Computed values

Q: What does LAK on r2SCAN geometries give for an O atom (bonded to 2 Ga and 1 Zn; 3.30 Å from the defect) at interstitial H (charge -1; as a hydroxyl; nearest metals Ga at 2.4 Å, Zn at 2.7 Å, Ga at 2.8 Å, Ga at 3.0 Å and Ga at 3.0 Å) in amorphous Ga-Zn mixed oxide with a molar Ga-to-Zn ratio of 2:1 (remark: such values missed their lab check; a learned potential made the glass; metals trap two of the electrons)?
A: The C_Q (e²qQ/h) of ¹⁷O is 4.50 MHz.

Task: estimate the r²SCAN result for an O atom (bonded to 3 Ga; 3.56 Å from the defect) at an O vacancy holding one H (charge +1; as H on metal; the missing O was bonded to 3 Ga; nearest metals Ga at 1.8 Å, Ga at 2.1 Å, Ga at 2.9 Å, Ga at 3.1 Å and Ga at 3.7 Å) in amorphous Ga-Zn mixed oxide with a molar Ga-to-Zn ratio of 5:1 (remark: such values missed their lab check; a learned potential made the glass; includes a lasting rearrangement of the glass).
Answer: C_Q (e²qQ/h) of ¹⁷O 5.94 MHz and electric-field-gradient (EFG) asymmetry η 0.32

Q: What does r²SCAN give for an O atom (bonded to 2 In and 2 Ga; 2.73 Å from the defect) at an O vacancy holding two H (charge +2; as one H on metal and a hydroxyl; the missing O was bonded to 2 In, 1 Ga and 1 Zn; nearest metals Zn at 1.8 Å, Ga at 1.9 Å, In at 2.8 Å, In at 2.8 Å and In at 3.2 Å) in amorphous indium gallium zinc oxide with an atomic ratio of In:Ga:Zn = 3:2:1 (remark: such values missed their lab check; a learned potential made the glass)?
A: The C_Q (e²qQ/h) of ¹⁷O is -2.56 MHz and the electric-field-gradient (EFG) asymmetry η is 0.49.

Q: What does r²SCAN give for an O atom (bonded to 1 Ga and 2 Zn; 3.66 Å from the defect) at an O vacancy (charge 0; the missing O was bonded to 2 Ga and 1 Zn; nearest metals Zn at 1.5 Å, Ga at 1.9 Å, Ga at 2.4 Å, Zn at 3.2 Å and Zn at 3.4 Å) in amorphous Ga-Zn mixed oxide with a molar Ga-to-Zn ratio of 1:2 (remark: such values missed their lab check; a learned potential made the glass)?
A: The C_Q (e²qQ/h) of ¹⁷O is 5.34 MHz and the electric-field-gradient (EFG) asymmetry η is 0.54.

Q: What does LAK on r2SCAN geometries give for an O atom (bonded to 3 In; 3.69 Å from the defect) at an O vacancy holding one H (charge +1; as H on metal; the missing O was bonded to 3 In and 1 Zn; nearest metals In at 2.1 Å, In at 2.2 Å, Zn at 2.2 Å, In at 2.4 Å and Ga at 2.9 Å) in amorphous indium gallium zinc oxide with an atomic ratio of In:Ga:Zn = 3:1:1 (remark: such values missed their lab check; a learned potential made the glass)?
A: The C_Q (e²qQ/h) of ¹⁷O is 2.43 MHz.

Q: What does HSE06 on r2SCAN geometries give for an O atom (bonded to 1 In and 2 Ga; 3.88 Å from the defect) (the higher in coupling of 2 such) at an O vacancy holding two H (charge +2; as one H on metal and a hydroxyl; the missing O was bonded to 2 Ga; nearest metals Ga at 1.8 Å, Ga at 2.0 Å, Ga at 2.7 Å, In at 3.3 Å and In at 3.5 Å) in amorphous In-Ga oxide (In:Ga = 1:2) (remark: such values missed their lab check; a learned potential made the glass)?
A: The C_Q (e²qQ/h) of ¹⁷O is 5.61 MHz.

Q: What does r²SCAN give for an O atom (bonded to 3 In and 1 Zn at 1.90 to 2.40 Å) in amorphous indium gallium zinc oxide with an atomic ratio of In:Ga:Zn = 5:1:6 (defect-free, quenched sample 7) (remark: such values missed their lab check; a learned potential made the glass)?
A: The C_Q (e²qQ/h) of ¹⁷O is 3.05 MHz and the electric-field-gradient (EFG) asymmetry η is 0.24.

Task: estimate the HSE06 on r2SCAN geometries result for an O atom (bonded to 1 In and 2 Ga at 1.84 to 2.18 Å) in amorphous indium gallium zinc oxide with an atomic ratio of In:Ga:Zn = 2:3:1 (defect-free, quenched sample 7) (remark: such values missed their lab check; a learned potential made the glass).
Answer: C_Q (e²qQ/h) of ¹⁷O 5.97 MHz

Q: What does HSE06 on r2SCAN geometries give for an O atom (bonded to 3 In at 2.07 to 2.15 Å) in amorphous indium gallium zinc oxide with an atomic ratio of In:Ga:Zn = 10:1:1 (defect-free, quenched sample 6) (remark: such values missed their lab check; a learned potential made the glass)?
A: The C_Q (e²qQ/h) of ¹⁷O is 3.18 MHz.

Task: estimate the r²SCAN result for an O atom (bonded to 2 In and 1 Ga; 3.56 Å from the defect) at an O vacancy (charge +2; the missing O was bonded to 4 In; nearest metals In at 2.1 Å, In at 2.2 Å, In at 2.2 Å, In at 2.2 Å and Ga at 3.4 Å) in amorphous In-Ga mixed oxide with a molar In-to-Ga ratio of 1:1 (remark: such values missed their lab check; a learned potential made the glass).
Answer: C_Q (e²qQ/h) of ¹⁷O 6.22 MHz and electric-field-gradient (EFG) asymmetry η 0.79

Q: What does r²SCAN give for an O atom (bonded to 2 In and 2 Zn at 1.98 to 2.33 Å) in amorphous indium gallium zinc oxide with an atomic ratio of In:Ga:Zn = 1:3:6 (defect-free, quenched sample 5) (remark: such values missed their lab check; a learned potential made the glass)?
A: The C_Q (e²qQ/h) of ¹⁷O is 3.94 MHz and the electric-field-gradient (EFG) asymmetry η is 0.80.

Task: estimate the r²SCAN result for an O atom (bonded to 1 Ga and 2 Zn; 3.53 Å from the defect) at an O vacancy (charge 0; the missing O was bonded to 2 Ga and 2 Zn; nearest metals Ga at 1.2 Å, Ga at 1.6 Å, Zn at 2.4 Å, Zn at 2.4 Å and Zn at 3.4 Å) in amorphous Ga-Zn mixed oxide with a molar Ga-to-Zn ratio of 1:1 (remark: such values missed their lab check; a learned potential made the glass).
Answer: C_Q (e²qQ/h) of ¹⁷O 5.03 MHz and electric-field-gradient (EFG) asymmetry η 0.44

Task: estimate the r²SCAN result for an O atom (bonded to 3 In; to 4 In without the defect; 2.94 Å from the defect) at an O vacancy holding one H (charge +1; as H on metal; the missing O was bonded to 4 In; nearest metals In at 2.2 Å, In at 2.3 Å, In at 2.3 Å, In at 2.4 Å and In at 3.6 Å) in amorphous In-Ga mixed oxide with a molar In-to-Ga ratio of 3:1 (remark: such values missed their lab check; a learned potential made the glass).
Answer: C_Q (e²qQ/h) of ¹⁷O 4.67 MHz and electric-field-gradient (EFG) asymmetry η 0.13

Task: estimate the LAK on r2SCAN geometries result for an O atom (bonded to 3 Ga; 2.65 Å from the defect) at an O vacancy (charge 0; the missing O was bonded to 1 In, 2 Ga and 1 Zn; nearest metals Ga at 1.5 Å, Zn at 1.7 Å, Ga at 2.3 Å, In at 2.3 Å and Ga at 3.5 Å) in amorphous indium gallium zinc oxide with an atomic ratio of In:Ga:Zn = 1:4:1 (remark: such values missed their lab check; a learned potential made the glass).
Answer: C_Q (e²qQ/h) of ¹⁷O 4.38 MHz

Q: What does r²SCAN give for an O atom (bonded to 3 Ga at 1.85 to 2.04 Å) in amorphous In-Ga mixed oxide with a molar In-to-Ga ratio of 1:5 (defect-free, quenched sample 5) (remark: such values missed their lab check; a learned potential made the glass)?
A: The C_Q (e²qQ/h) of ¹⁷O is 5.66 MHz and the electric-field-gradient (EFG) asymmetry η is 0.57.

Q: What does LAK on r2SCAN geometries give for an O atom (bonded to 4 Zn; to 5 Zn without the defect; 3.05 Å from the defect) at interstitial H (charge -1; as a hydroxyl; nearest metals Zn at 2.4 Å, Zn at 2.6 Å, Zn at 2.7 Å, Zn at 2.7 Å and Zn at 2.7 Å) in amorphous Ga-Zn oxide (Ga:Zn = 1:5) (remark: such values missed their lab check; a learned potential made the glass; metals trap two of the electrons, and in HSE06 such forms are almost never as stable as charge +1; includes a lasting rearrangement of the glass)?
A: The C_Q (e²qQ/h) of ¹⁷O is 2.58 MHz.